Computed values

Task: estimate the r2SCAN+rVV10 result for Sr3Zn3Te2O12 in #230.
Answer: net magnetic moment μ 0.00 μB/atom

Task: estimate the r²SCAN result for ThTcCoSi2 in #66.
Answer: mean atomic volume 16.7 Å³/atom